rVV10 run on monoclinic AlB₅N₆ (Cm), C-for-N substitution (CN) (site 2 of 6), substituted fraction x = 1/18 finished: substitutional energy = 3.93 eV
GGA-PBE run on trigonal Al₇BN₈ (P3m1) finished: enthalpy of mixing ΔH_mix from the P63mc end members AlN and BN = 108.4 meV atom⁻¹
PET-MAD-S 1.6 (machine-learned potential) run on tetragonal ordered PbSe₀.₂Te₀.₈ (I4/mmm) finished: mean atomic volume = 34.1 A^3/atom
vdW-DF-cx run on HfSn₂S₄Se₂, two-dimensional (2D) nanosheet (remark: doubtful) finished: conduction band minimum below the vacuum level = 5.81 eV
GGA-PBE run on trigonal GaAl₂As₃ (P3m1), neutral antisite Ga on the Al sublattice (GaAl) (site 3 of 4), 36-atom cell, μi = μi(pure element) (remark: doubtful) finished: formation enthalpy = 0.31 eV
LDA run on tetragonal Li₂Sn₅ (P4/mbm), Bi-for-Sn substitution (BiSn) (site 2 of 2), 10% Bi-doped (remark: doubtful) finished: DOS near EF (about ±0.4 eV) = 0.306 states/eV per atom
r²SCAN+D3(BJ) run on trigonal ordered WS₀.₅Se₁.₅ (P3m1), Nb-for-W substitution (NbW) (next to 3 S and 3 Se), substituted fraction x = 1/8 finished: a-axis length = 3.291 Å, cell parameter along the c axis = 12.74 Å, ⟨dNN⟩ (dopant site, 6-fold coordination) = 2.507 Å, per-atom volume change ΔV/V0 = 0.496 %
r²SCAN run on orthorhombic TiSi (Cmmm), Hf-for-Ti substitution (HfTi), 12.5% Hf-doped finished: DOS near EF (about ±0.4 eV) = 0.541 states/eV per atom